crystal	symmetry	system	method	volume [Å³/atom]
Cs2SI2Br4	I4/mmm	-	r²SCAN	37
WMn₂Ge	P4/mmm, No. 123	ε_biax = +1.5% in the (001) plane	GGA-PBEsol	13
CuInSi₂O₆	R3, No. 146	ε_biax = +1% in the (0001) plane	HSE	10
Ta5Mn4Ni	P4/mmm	+2% biaxial strain in the (001) plane	MACE-MPA-0 (machine-learned potential)	15